First-principles data

A surface W atom (bonded to 10 W, and to 2 C and Ni of the adsorbate; level with the adsorbate-free surface's top heavy atom) beside the adsorbed product of the step Ni(CO)4 → Ni(CO)3* + CO* on pristine tungsten (110) substrate (0.88 nm⁻² coverage) was studied in r2SCAN ΔSCF on r2SCAN+rVV10 geometries (remark: its lab check passed, but had no case like this; the product may have lower forms), where its W 4f7/2 core-level binding energy relative to E_F (calibrated against one experimental peak) equals 31.12 eV, its W 4f7/2 core-level shift with respect to the substrate line equals -0.27 eV, its W 4f7/2 initial-state shift vs. the substrate line equals -0.20 eV and its final-state term of ΔE_B(W 4f7/2) relative to the substrate peak equals -0.07 eV.